Crystal  Symmetry  Case  Theory  ²⁵Mg nuclear quadrupole coupling constant [MHz]  Site spin magnetisation (Voronoi-cell integration) [electrons]
MgO  Fm-3m  substitutional Pd on the Mg site, charge +1, spin 1/2, about D4h symmetry, nucleus: Mg with 6 O at 2.07 to 2.20 Å, 4.24 Å from the atom with the most spin, mean of 4 alike  DD-PBE0 on HSE06 geometries  4.55  0.001